| crystal | space group | case | method | remark | ³¹P A-tensor principal component of least magnitude [MHz] | ³¹P A-tensor principal component of second-largest magnitude [MHz] | largest-magnitude eigenvalue of A(³¹P) [MHz] |
|---|---|---|---|---|---|---|---|
| cubic indium phosphide | F-43m | antisite In on the P sublattice, charge +1, spin 3/2, about Td symmetry, nucleus: P with 4 In at 2.54 to 2.56 Å, 4.24 Å from the atom with the most spin, mean of 12 alike | DFT-HSE06 | the isotropic part lacks core polarization | 12.7 | 13.2 | 35.0 |
| zinc-blende gallium phosphide | - | substitutional N on the P site neighboring a Ga vacancy defect, charge -1, spin 1, about C3v symmetry, nucleus: P with 4 Ga at 2.36 to 2.37 Å, 3.92 Å from the atom with the most spin, mean of 3 alike | DFT-HSE06 | the isotropic part lacks core polarization | 4.65 | 4.89 | 23.2 |